DFT results

compound, symmetry, system, functional, remark, result
gas-phase reaction Zn(iPr)2 + NH3 → Zn(iPr)(NH2) + C3H8, -, -, r2SCAN-D4//PBE0-D3(BJ), not checked against measurements, reaction enthalpy at 298 K -58.0 kJ/mol
wurtzite GaN alloyed with B at 8.33% of the cation sites, -, "zero pressure, one Ga44B4N48 SQS", r2SCAN+rVV10, not checked against measurements, lattice constant a 3.125 Å; lattice constant c 5.093 Å
amorphous In-Zn oxide (In:Zn = 1:1), -, "In atom (bonded to 5 O; to 6 O without the defect; 2.52 Å from the defect) at an O vacancy (charge +2; the missing O was bonded to 2 In and 2 Zn; nearest metals Zn at 2.1 Å, In at 2.3 Å, In at 2.5 Å, Zn at 3.0 Å and Zn at 3.1 Å)", r²SCAN, "not checked against measurements; a learned potential made the glass; without the cell's charged background, about 0.2 eV higher per unit of positive charge; with the core hole its sign may differ", initial-state In 1s binding-energy shift (relative to its element's mean in the defect-free film) 0.31 eV; initial-state In 1s binding-energy shift (relative to the same atom without the defect) 0.18 eV
Mo((CH3)3CN)2(C2H5)Cl adsorbed on Mo(110), -, -, rev-vdW-DF2, "a bond is so stretched that an adsorbate may be little more than its pieces; some starts fell apart, so it may be short-lived", shortest bond from adsorbate Mo to surface Mo 2.58 Å; shortest bond from adsorbate H to surface Mo 2.16 Å; shortest bond from adsorbate N to surface Mo 1.99 Å; shortest bond from adsorbate Cl to surface Mo 2.48 Å; Mo-C bond length within the adsorbate 2.18 Å; longest C-C bond length within the adsorbate 1.54 Å
"two-step thermal ALD of Ru on Ru(0001), with a ruthenocene dose followed by a NH3 dose", -, "doses: 10 Pa for 2 s then 100 Pa for 10 s, with 5 s purges", a mean-field microkinetic model on optB88-vdW//rev-vdW-DF2 (worse than guessing on published processes), "this model missed its lab check; the model has no sink for the precursor's carbon, so any that stays limits growth; no growth of Ru, with solid C favoured; that may be false, as this functional puts deposition too far uphill", net Ru growth per cycle (200 °C) 0.00 atoms/nm²; net Ru growth per cycle (300 °C) 0.00 atoms/nm²
SrHg2, Imma, "r2SCAN structure, axes a < b < c", LAK + Boltzmann transport with a constant mean free path, the same calculation in r2SCAN missed its lab check; a component's sign depends on the scattering that is assumed, ordinary weak-field Hall coefficient at 295 K (negative if electron-like) (field along a) -0.342 ×10⁻¹⁰ m³/C; ordinary weak-field Hall coefficient at 295 K (negative if electron-like) (field along b) 8.53 ×10⁻¹⁰ m³/C; ordinary weak-field Hall coefficient at 295 K (negative if electron-like) (field along c) -0.483 ×10⁻¹⁰ m³/C; ordinary weak-field Hall coefficient at 295 K (negative if electron-like) (averaged over directions) 2.57 ×10⁻¹⁰ m³/C
clean W(110), -, "reaction Hf(NMe2)4 → C8H23HfN4* + H* (by C-H scission; Hf(NMe2)4 = tetrakis(dimethylamido)hafnium) at a full inhibitor layer of trimethylamine (bound by NMe3 → C3H8N* + ½ H2; 3.4 per nm²), less one molecule per cell,, cell footprint 1.48 nm², gas pressure set to 10 Pa", transition-state theory on r2SCAN+rVV10, not checked against measurements; with estimated vibrations, Arrhenius activation energy of the reaction from the adsorbed state (250 °C) 0.66 eV; log10 of the prefactor of the reaction from the adsorbed state in s⁻¹ (250 °C) 8.5; log10 of the rate constant of the reaction from the adsorbed state in s⁻¹ (250 °C) 2.2; log10 of the reverse rate constant in s⁻¹ (250 °C) -1.3; log10 of the reaction probability per collision (250 °C) -9.4
P21/c Hf0.5Zr0.5O2 with 6.25% of the cations replaced by Ce, -, "zero pressure, one Hf15Zr15Ce2O64 SQS", LDA, -, shortest edge of the pseudocubic cell 5.097 Å; middle edge of the pseudocubic cell 5.181 Å; longest edge of the pseudocubic cell 5.252 Å
amorphous oxide of Ga and Zn in the atomic ratio 5:1, -, "O atom (neighbours Ga at 1.77 Å (which has 4 O), Ga at 1.85 Å (4 O); 2.72 Å from the defect) at an O vacancy holding one H (charge 0; as H on metal; the missing O was bonded to 3 Ga; nearest metals Ga at 1.7 Å, Ga at 2.2 Å, Ga at 2.3 Å, Zn at 3.2 Å and Ga at 3.5 Å)", HSE06 on r2SCAN geometries, not checked against measurements; a learned potential made the glass; this form is never the stable one in HSE06, isotropic ¹⁷O hyperfine coupling -20.1 MHz; principal ¹⁷O hyperfine value (smallest in size) -12.0 MHz; principal ¹⁷O hyperfine value (middle in size) -12.0 MHz; principal ¹⁷O hyperfine value (largest in size) -36.3 MHz
gas-phase reaction Ba(acnac)2 → Ba(acnac) + acnac, -, acnac: 4-methylamino-3-penten-2-onato, ωB97M-V//PBE0-D3(BJ), not checked against measurements, bond dissociation enthalpy at 298 K 430.2 kJ/mol; Gibbs energy of reaction at 298 K and 1 bar 371 kJ/mol; Gibbs energy of reaction at 500 K and 1 bar 328 kJ/mol; Gibbs energy of reaction at 700 K and 1 bar 286 kJ/mol
amorphous Al2O3 with 7.2 OH per 100 Å² of surface, -, "tetrakis(dimethylamido)hafnium adsorbed on a full inhibitor layer of ethanol (bound by EtOH + OH* → C2H5O* + H2O; 5.4 per nm²), less one molecule per cell,, cell footprint 1.11 nm², gas pressure set to 10 Pa", transition-state theory on HSE06-D3(BJ)//r2SCAN+rVV10, not checked against measurements; one patch of a glass that a learned potential made; the slab has a lower form; with estimated vibrations, "log10 of the equilibrium fractional coverage by the intact molecule, ignoring reactions (250 °C) -7.0"
"Pca2₁ HfO2 with 6.25% Sc on cation sites, compensated by vacancies on 1.56% of O sites", -, "(111) thin film under +1% biaxial strain, one quasirandom Hf30Sc2O63 supercell", GGA-PBEsol, not checked against measurements, lattice constant a 5.241 Å; lattice constant b 5.033 Å; lattice constant c 5.076 Å